{"formula": "amorphous InGaZnO4", "case": "O atom (bonded to 1 In, 2 Ga and 1 Zn; 2.55 Å from the defect) at an O vacancy holding one H (charge -1; as H on metal; the missing O was bonded to 2 Ga and 1 Zn; nearest metals Ga at 1.6 Å, Zn at 1.6 Å, Ga at 1.9 Å, Zn at 3.6 Å and Ga at 3.8 Å)", "xc": "LAK on r²SCAN geometries", "remark": "such values missed their lab check; a learned potential made the glass; metals trap two of the electrons, and in HSE06 such forms are almost never as stable as charge +1; includes a lasting rearrangement of the glass", "quadrupole coupling C_Q of ¹⁷O [MHz]": 4.74}
{"formula": "iridium (Ir)", "sg": "Fm-3m", "case": "Al on one Ir site paired with O displaced from the center of a second, vacant Ir site, 108-site supercell, 4.85 Å apart, on lattice sites 4.72 Å apart, sharing no host neighbours, O beside 3 Ir", "xc": "r2SCAN meta-GGA", "change in the relaxation volume on pairing [Å³]": 0.2, "largest displacement of a host atom [Å]": 0.12, "Bader charge of Al [e]": 2.23, "shortest Al-Ir distance [Å]": 2.71, "displacement of Al off the lattice site [Å]": 0.01, "Bader charge of O [e]": -0.79}